Computed values

ordered Hf0.5Ti0.5Mo0.5W0.5O4 (space group Pmmm, #47)
functional: GGA-PBE
magnetization M: 0.22 μB/atom

MgGeO2 (space group Cmc21), -0.75% uniaxial strain along [010]
functional: rev-vdW-DF2
longest Ge–X distance (X = first-shell neighbor): 2.197 Å
mean transverse strain ε_trans: 0.193 %

Sr2GeMnO6 (space group P-3m1), at 1.5 GPa
functional: GGA-PBE
remark: not the ground state
largest atomic spin magnetic moment: 2.681 Bohr magnetons

Ge3C2 (space group Cm), -0.75% biaxial strain in the (001) plane
functional: GFN1-xTB (tight binding)
remark: doubtful: it relaxed to a cell whose proportions differ from the given one's by over 8%
average volume per atom: 14.5 Å³/atom

CdAsTe3 (space group C2/m, #12)
functional: PBE+D3(BJ)
average volume per atom: 30.7 Å³/atom

AuNi2 (space group I4/mmm, #139)
functional: r2SCAN meta-GGA
magnetization M: 0.44 μB/atom

TiMo3N4 (space group P-6m2)
functional: GGA-PBEsol
electronic density of states near the Fermi level (within about 0.2 eV): 0.453 states/eV per atom

TiNbO4 (space group Cmmm, #65), ε_[001] = +3%, uniaxial
functional: RPBE
electronic density of states near the Fermi level (within about 0.2 eV): 0.672 states/eV per atom

BaSrTi2O6 (space group I4mm)
functional: r2SCAN meta-GGA
E_form: -3.47 eV/atom

SnGe4Si7 (space group Cm, #8), +2.25% strain along the [010] axis, no transverse cell relaxation
functional: DFT-LDA
effective mass of electrons: 0.29 mₑ

Sr3ZrRuO7 (space group I4mm, #107)
functional: r2SCAN meta-GGA
remark: doubtful: it includes the strain energy of another functional's geometry
E_form: -2.86 eV/atom

CuInSn (space group I4mm, #107)
functional: PET-OMat-S (machine-learned potential)
elastic constant C11: 83.12 GPa
elastic constant C12: 39.35 GPa
elastic constant C13: 31.34 GPa
elastic constant C33: 71.24 GPa
elastic constant C44: -6.50 GPa

NbWMo2 (space group P2/m, #10)
functional: revTPSS
average volume per atom: 16.0 Å³/atom

ordered SnS1.5Se0.5 (space group Pmc21, #26)
functional: r2SCAN+D3(BJ)
remark: doubtful
direction-averaged hole mass m_h (harmonic mean): 0.804 mₑ

4H-Ge, -2.4% isotropic strain within the (0001) plane
functional: HSE06 hybrid DFT
computed VBM–CBM gap: 0.53 eV

ScAlN2 (space group C2/m), +3% biaxial strain in the (001) plane
functional: GW (G0W0@PBE)
computed VBM–CBM gap: 1.82 eV

AuIn3 (space group I4/mmm, #139)
functional: GGA-PBEsol
average volume per atom: 22.3 Å³/atom

LiMnS2 (space group R-3m, #166), -1.5% isotropic strain within the (10-10) plane
functional: PET-OMat-S (machine-learned potential)
remark: not the ground state
strain energy per atom: -0.071 meV/atom
average in-plane stress (tensile positive): 0.226 GPa

Cs4CaMn3F12 (space group R-3m)
functional: PBE+U
a-axis lattice constant: 6.443 Å
lattice parameter c: 31.65 Å

CuPbF6 (space group P-1, #2)
functional: GGA-PBEsol
crystal density: 5.419 g/cm³
average nearest-neighbor distance: 1.974 Å
a-axis lattice constant: 5.356 Å
b lattice parameter: 5.366 Å
lattice parameter c: 5.597 Å
average Pb-site bond length (6 nearest neighbors): 2.115 Å

HfSn3O8 (space group P2/m, #10)
functional: SCAN
computed direct gap E_g,dir: 2.213 eV

Co5BiO12 (space group C2/m, #12)
functional: PBE+D3(BJ)
remark: doubtful
magnetization M: 0.09 μB/atom

WMoO4 (space group P-6m2)
functional: PBE+U+D3(BJ)
average volume per atom: 11.5 Å³/atom

cubic perovskite SrSnO3, ε_[001] = -2%, uniaxial
functional: GGA-PBE
crystal density: 6.144 g/cm³
average nearest-neighbor distance: 2.209 Å
min. Sn–1NN distance: 2.015 Å
longest Sn–X distance (X = first-shell neighbor): 2.065 Å
mean transverse strain ε_trans: 0.446 %
measured: unstrained SrSnO3 (perovskite, Pnma): density 6.434 g/cm³ (from unit-cell volume)